First-principles data

Compound; Symmetry; Method; Result
Ca2 Mg3 Pt2 Sn1; Cm; DFT-r2SCAN; DOS(E_F) (with SOC) 0.41 per eV per atom
RbUTaS6; P312; r2SCAN+rVV10; cell volume per atom 29.4 Å^3/atom
Y5Zn4Ga; P4/mmm; DFT-r2SCAN; mean imaginary part of the interband dielectric function from 800 to 2500 nm 16
Au9 Ca2 Mg1 Zn2; C222; DFT-r2SCAN; "imaginary dielectric function ε_2 (interband only) at 0.5 eV 63; imaginary dielectric function ε_2 (interband only) at 0.75 eV 40; imaginary dielectric function ε_2 (interband only) at 1 eV 37; imaginary dielectric function ε_2 (interband only) at 1.25 eV 31; imaginary dielectric function ε_2 (interband only) at 1.5 eV 29; imaginary dielectric function ε_2 (interband only) at 2 eV 19"